- bare p(2×2) buckled-dimer (100) surface of silicon modified by adding 5.1 bromine atoms per square nanometer, recoil ejection of SiBr from the surface, kick along the outward normal to the group SiBr as a whole, which has 3 Si-Si bonds to the surface and whose Si lies 2.10 Å below the highest atom, 1.18 nm² cell at 0 K, one trajectory after a recoil of 17.2 eV: r2SCAN molecular dynamics magnetic moment within the SiBr's atomic spheres (at 9.43 fs) 0.00 μB, magnetic moment within the SiBr's atomic spheres (at 19.32 fs) 0.00 μB, magnetic moment within the SiBr's atomic spheres (at 29.53 fs) 0.00 μB, magnetic moment within the SiBr's atomic spheres (at 40.14 fs) 0.26 μB, magnetic moment within the SiBr's atomic spheres (at 53.14 fs) 0.18 μB, magnetic moment within the SiBr's atomic spheres (at 64.96 fs) 0.20 μB